DFT results

Compound	System	Theory	Remark	Result
clean W(110) surface	reaction HfCp(NMe2)3 → Hf(C5H5)(NMe2)2* + NMe2* (HfCp(NMe2)3 = (cyclopentadienyl)tris(dimethylamido)hafnium) at a full inhibitor layer of 2,2,6,6-tetramethyl-3,5-heptanedione (enol) (bound by Hthd → C11H19O2* + ½ H2; 1.3 per nm²), 1.48 nm² cell, gas at 10 Pa	transition-state theory on optB88-vdW//r²SCAN+rVV10	not checked against measurements; from a constrained structure, not a true saddle; the inhibitors move aside, over an unknown barrier; with estimated vibrations	log10(k/s⁻¹) from the adsorbed state at 250 °C -24.0
gas-phase dissociative ionization e⁻ + Al(iPr)Cl2 → AlCl2⁺ + iPr + 2 e⁻	-	CCSD(T)//ωB97X-D3(BJ)	not checked against measurements	0 K thermochemical limit for the reaction 10.99 eV
H/Si(100)-(2×1) with H-Si-Si-H dimers	etch step (*Si)2(*SiH)SiBr + HBr(g) → (*Si)2SiBr2 + *SiH2 (HBr breaking the Si-Si dimer bond), 1.18 nm² cell	rev-vdW-DF2//r²SCAN+rVV10	not checked against measurements	product energy relative to the separated reactants -0.56 eV
a-Ta₂O₅ with an OH site density of 4.7 sites/nm²	reaction O-H* + Ru(tmm)(CO)3 → O-Ru(CO)3(tmm·H)* (Ru(tmm)(CO)3 = tricarbonyl(trimethylenemethane)ruthenium) at a full inhibitor layer of butanethiol (bound by BuSH + OH* → C4H9S* + H2O; 3.1 per nm²), 1.27 nm² cell	r²SCAN+rVV10	one patch of a glass that a learned potential made; the slab has a lower form	QTAIM charge of the reacting O atom at the transition state -1.13 e; QTAIM charge of the reacting H atom at the transition state 0.25 e; QTAIM charge of the reacting Ru atom at the transition state 0.97 e; QTAIM charge of the reacting C atom at the transition state -0.20 e
clean Pt(111) surface	one impact of a neutral 6.8 eV Xe atom, incident at 30° from the normal, on a line that passes 0.92 Å from Pt at the top and 1.86 Å from Pt at the top, slab at 0 K, at the moment of the greatest force on the projectile	r²SCAN	not checked against measurements; one trajectory, not a mean	E_pot − E_pot(slab at rest, projectile at ∞) 3.85 eV
gas-phase reaction TeMe(OH) → TeMe + OH	-	ωB97M-V//PBE0-D3(BJ)	not checked against measurements; spin-orbit coupling is treated only roughly	enthalpy of bond dissociation at 298 K 256.4 kJ mol⁻¹; Δ_rG (298 K, 1 bar) 217 kJ mol⁻¹; Δ_rG (500 K, 1 bar) 190 kJ mol⁻¹; Δ_rG (700 K, 1 bar) 163 kJ mol⁻¹
gaseous TaHF2	name: difluorohydridotantalum	ωB97M-V//ωB97X-D3(BJ)	the singlet is spin-contaminated, so the true gap may differ much; a ground state's spin is unsure	electronic energy of the singlet state with respect to the triplet state 0.14 eV
amorphous In-Zn oxide (In:Zn = 1:2)	In atom (neighbours O at 2.07, 2.07, 2.09 and 2.14 Å; nearest metal Zn at 3.12 Å; 2.29 Å from the defect) at an O vacancy (charge +1; the missing O was bonded to 2 In and 1 Zn; nearest metals Zn at 1.7 Å, In at 1.8 Å, In at 2.3 Å, In at 3.3 Å and Zn at 3.6 Å)	LAK on r²SCAN geometries	a learned potential made the glass; this form is never the stable one in HSE06	s-channel spin population in the atom's projector augmented-wave sphere 0.000 electrons; p contribution to the atom's net spin in its projector augmented-wave (PAW) sphere -0.001 electrons; d contribution to the atomic spin moment inside the PAW sphere 0.002 electrons